- reaction Rh(cod)(Cp)* → Rh(cyclo[CCH2CH2CHCHCH2CH2CH])(Cp)* + H* on Rh(211) precovered with 11.2 H per nm², 1.78 nm² cell, cod: 1,5-cyclooctadiene: rev-vdW-DF2 (remark: this method missed its lab check on clean surfaces' barriers; an adsorbate's ring lies on the surface, and has nearly left its metal; the barrier may be too high, as the path starts above the reactants' lowest state) activation barrier relative to the adsorbed reactant 1.02 eV
- dissociation of SiH3N(CH3)2* into SiH2N(CH3)2* and H* on the Si-terminated C54 TiSi2(111) surface precovered with 8.8 Br atoms/nm², slab area 1.36 × 10⁻¹⁴ cm² per cell: r2SCAN+rVV10//rev-vdW-DF2 (remark: the same calculation in rev-vdW-DF2 missed its lab check on clean surfaces' barriers; the surface itself rearranges; an adsorbed state may be short-lived; it may split as it lands; the layer has a lower arrangement that the search missed; the search may have missed a lower arrangement of the layer; may include a further rebuilding of the surface; the layer is metastable) activation barrier relative to the adsorbed reactant 1.54 eV